Calculated properties

bare Ge(100) p(2×2) surface with tilted dimers, surface Ge atom (bonded to 3 Ge, and to C of the adsorbate; 0.4 Å below the adsorbate-free surface's top heavy atom) beside the adsorbed product of the step InMe3 → InMe2* + Me*, adsorbed at an areal density of 0.78/nm²
functional: r²SCAN on r²SCAN+rVV10 geometries
remark: the product may have lower forms
atoms-in-molecules (AIM) charge on Ge in the ground state: 0.42 e
Bader charge on core-ionised Ge, counting the hole's positive charge: 0.10 e

an extra Ge atom in organosilicate glass (SiCOH) with CH2 as a quarter of its bridges, charge 0, mean over cells' lowest sites
functional: DFT-r2SCAN
remark: the glass is a bond-switching model
Ge Bader charge: 1.08 e
net spin magnetization: 0.0 Bohr magnetons

Si0.5Ge0.5(100)-p(2×2) (clean, asymmetric-dimer model), surface Ge atom (bonded to 3 Si, and to Al of the adsorbate; 0.4 Å below the adsorbate-free surface's top heavy atom) beside intact adsorbed AlCl3, adsorbed at an areal density of 0.82/nm²
functional: r²SCAN on r²SCAN+rVV10 geometries
remark: one random arrangement of the alloy
atoms-in-molecules (AIM) charge on Ge in the ground state: -0.66 e
Bader charge on core-ionised Ge, counting the hole's positive charge: -1.16 e